First-principles data

crystal  space group  case  functional  remark  ΔE_f [eV/atom]  experiment
NbC  P63/mmc  -  LDA  doubtful: it includes the strain energy of another functional's geometry  -0.6  NbC (NaCl type, Fm-3m): formation enthalpy -33.6 kcal/mol (298 K)
Hf-Mn-Ag compound Hf3Mn2Ag  P4/mmm  -  rev-vdW-DF2  doubtful: it includes the strain energy of another functional's geometry  -0.2  -
SnHgSe2 (tin mercury selenide)  P3m1  -  mBEEF  doubtful: it includes the strain energy of another functional's geometry  -0.2  -
TaZr4W5  P4/mmm  -  optPBE-vdW  -  0.2  -
LaScP2  R-3m  -  PBEsol  -  -1.5  -
Ca2Pd2Sn3Ge (calcium palladium tin germanide)  Cm  -  PET-OMat-S (machine-learned potential)  -  -0.7  -
Hf-Sc-Ru-In compound HfSc5Ru8In2  P2/m  -  MACE-MPA-0 (machine-learned potential)  -  -0.5  -
Ti-Ta-Co-Ni compound TiTaCo3Ni  R3m  -  PBEsol  -  -0.3  -
AsS2  C2  -  rev-vdW-DF2  doubtful: it relaxed to a cell whose proportions differ from the given one's by over 8%  -0.2  -
Sc5Hf3O8 (scandium hafnium oxide)  R-3m  -  r²SCAN+rVV10  doubtful: it includes the strain energy of another functional's geometry  -2.9  -
RbLiIrCl6  P312  -  PBEsol  -  -1.2  -
Au2CdPbS4  Pmn21  -  WC  doubtful: it includes the strain energy of another functional's geometry  -0.1  -
Ti3CoS6  R3  R3 order with 50% unlike pairs  PBEsol  -  -1.2  -
C4H4N6S5  P21/c  -  r²SCAN+D4  doubtful: it includes the strain energy of another functional's geometry  0.1  -
Cu-In compound Cu4In3  I4/mmm  -  PBEsol  -  0.1  -
Sc-V-Co compound Sc3VCo4  R-3m  -  SevenNet-0 (machine-learned potential)  -  -0.3  -